Formula & Symmetry & Case & Functional & Remark & Result & measured \\
\hline
tetragonal Mn$_{3}$Ge & - & - & r²SCAN+rVV10 & not the ground state & total magnetic moment per atom 2.51 μB/atom & saturation moment per atom = 0.23 μB (D0_22, 298 K, composition Mn3.4Ge) \\
Cs2Ba2AsSb & P4mm & at 2 GPa & PBEsol & - & calculated E$_{g}$ 0.81 eV & - \\
NiSrSeO$_{6}$ & P312 & 2 GPa & PBEsol & doubtful & relative permittivity ε$_{r}$ (electronic contribution, averaged over directions) 5.967; long-wavelength index of refraction (isotropic average) 2.443 & - \\
IrLiNa$_{2}$Br$_{6}$ & P$\bar{3}$m1 & - & r2SCAN & - & effective mass of electrons 0.98 m0 & - \\